| crystal | space group | case | theory | remark | result |
|---|---|---|---|---|---|
| anatase TiO₂ | - | Co_Ti, charge -1, spin 2, about Cs symmetry, nucleus: Ti with 6 O at 1.92 to 1.99 Å, 3.7 Å from the atom with the most spin | DD-PBE0 on HSE06 geometries | hardly checked against measurements for such a metal | A_iso(⁴⁷Ti) -1.15 MHz; dipolar hyperfine constant T for ⁴⁷Ti (A∥ = a_iso + 2T) -0.33 MHz |
| hydroxylated α-Al2O3(0001), with 15.3 bridging OH per nm² | - | reaction O-H* + (O)2AlEt* → (O)3Al* + C2H6 (later ligand exchange; following O-H* + AlEt3 → O-AlEt2* + C2H6 and then O-H* + O-AlEt2* → (O)2AlEt* + C2H6; the grafted Al is bonded to two O and one OH of the surface), 1.37 nm² cell | HSE06-D3(BJ)//r²SCAN+rVV10 | not checked against measurements | energy change of reaction, final state = separated products -0.06 eV; energy of reaction to the adsorbed products (desorption not included) -0.35 eV; desorption energy of the gaseous product 0.29 eV |
| cubic CuI | F-43m, No. 216 | under uniaxial tension along [100], all other stress components relaxed | RPBE | - | true tensile stress σ at ε = 1% 0.23 GPa; true tensile stress σ at ε = 2.5% 0.59 GPa; true tensile stress σ at ε = 5% 1.20 GPa; true tensile stress σ at ε = 7.5% 1.87 GPa; true tensile stress σ at ε = 10% 2.53 GPa; true tensile stress σ at ε = 12.5% 3.20 GPa |
| diamond cubic Si | Fd-3m | Au on Si's site next to interstitial Mn, net spin 4 μB at charge 0 and 5 μB at charge -1 | DD-r²SCAN + one-dimensional multiphonon theory with HSE06 coupling | other routes probably dominate; such values missed their lab check badly, and real capture can be far faster | σn(T = 300 K) for direct multiphonon capture of an electron at a defect of charge 0 1.1e-18 cm² |